Computed values

- Sc3FeGe3 [C2/m]: DFT (r2SCAN) minimum anti-site pair energy 1.58 eV
- Tc4FeGe3 [P-31m]: DFT (r2SCAN) minimum anti-site pair energy 0.01 eV
- Fe5Ni3 [Cmmm]: DFT (r2SCAN) minimum anti-site pair energy 0.18 eV
- Fe5Ni [Cmmm]: DFT (r2SCAN) minimum anti-site pair energy 0.02 eV